{"compound": "TaSe2", "space_group": "C2/m, monoclinic", "system": "freestanding sheet, layer count 1", "method": "PBE+D3(BJ)", "average distance from each atom to its closest neighbor [Å]": 2.566, "thickness t measured between outermost atomic centres [Å]": 3.460, "unit-cell edge length a [Å]": 3.448, "lattice parameter b [Å]": 18.02}
{"compound": "SnTiS4", "space_group": "P2/m, monoclinic", "method": "PBE+D3(BJ)", "unit-cell edge length a [Å]": 5.569, "lattice parameter b [Å]": 3.521, "c-axis length [Å]": 6.240, "ρ [g cm⁻³]": 4.002, "average distance from each atom to its closest neighbor [Å]": 2.467, "lattice parameter β (conventional cell) [degrees]": 91.22}
{"compound": "SnIn3Au2", "space_group": "R3m, rhombohedral", "system": "(11-20) face, film thickness 7.0 Å", "method": "PET-OMAD-S (machine-learned potential)", "surface energy [J/m^2]": 0.64}
{"compound": "NbScO4", "space_group": "Cmc21, orthorhombic", "method": "r²SCAN", "remark": "doubtful: it includes the strain energy of another functional's geometry", "formation energy from the elements [eV atom⁻¹]": -3.15}